First-principles data

We ran HSE06 on LuCuO₂ (space group R-3m) (temperature: 300) and found that its BTE-predicted c-direction phonon thermal conductivity κ_ph at 300 K in HSE06 is 34.37 W/m·K.

When MgGa2GeN4 (space group Cmc21) (temperature: 300) is calculated with HSE06, the BTE-predicted c-direction phonon thermal conductivity κ_ph at 300 K in HSE06 is 98.59 W/m·K.

As measured, ZnS (zincblende, F-43m) has a thermal conductivity of 0.26 W/(cm K) (300 K). When 4H-ZnS (temperature: 300) is calculated with HSE06, the BTE-predicted c-direction phonon thermal conductivity κ_ph at 300 K in HSE06 is 29.26 W/m·K.

We ran HSE06 on Ba4Ga6O12Te (space group I-43m) (temperature: 300) and found that its BTE-predicted c-direction phonon thermal conductivity κ_ph at 300 K in HSE06 is 1.52 W/m·K.